tetragonal LaPtGa3 [I4mm, tetragonal], (100)-oriented surface, 8.7 Å thin film | rev-vdW-DF2 | DOS within ~0.2 eV of EF: 0.577 states/eV per atom
tetragonal gallium antimonide [I-4m2, tetragonal], (100)-oriented surface, 13.6 Å thin film | HSEsol | DOS within ~0.2 eV of EF: 0.338 states/eV per atom
tetragonal V5Pt4Ni [P4/mmm, tetragonal] | DFT-PBEsol | DOS within ~0.2 eV of EF: 0.841 states/eV per atom | GH: 138.7 GPa | Young's modulus (Voigt–Reuss–Hill average): 353.5 GPa | elastic stiffness c11: 529.0 GPa | elastic stiffness c12: 91.33 GPa | elastic stiffness c13: 173.3 GPa
orthorhombic SrMg5In2 [Immm, orthorhombic] | r2SCAN+D3(BJ) | DOS within ~0.2 eV of EF: 0.361 states/eV per atom
hexagonal Ba4Rh2AuZn [P-6m2, hexagonal] | DFT-r2SCAN | DOS within ~0.2 eV of EF: 0.785 states/eV per atom
NbW, slab model of the (111) surface, roughly 7 Å in thickness, outermost Nb sites occupied by Mo | DFT-PBEsol | DOS within ~0.2 eV of EF: 0.949 states/eV per atom
cubic AuNiSb [F-43m, cubic], (110)-oriented surface, 10.6 Å thin film | DFT-PBEsol (remark: doubtful) | DOS within ~0.2 eV of EF: 0.644 states/eV per atom
PdAu2Sn6 [C2/m], (100) surface, 15.1 Å film | DFT-HSE06 | DOS within ~0.2 eV of EF: 0.396 states/eV per atom